We ran r2SCAN on Ru substituting for Si in YSi2 (P6/mmm) (1 in 16) and found that its ΔE_sub is -2.28 eV. When a neutral Y-on-Au antisite in YAuAgAl (F-43m) (32-atom cell, from the pure elements) is calculated with PET-OMAD-S (machine-learned potential), the formation enthalpy is 1.81 eV. We ran PBEsol on ZrTe2 (C2/m) and found that its volume is 25.7 Å3/atom. When TaIrZn2(100) (I-4m2) (6.3 Å thick film) is calculated with r2SCAN+D3(BJ)+SOC, the E_surf is 2.45 J/m2.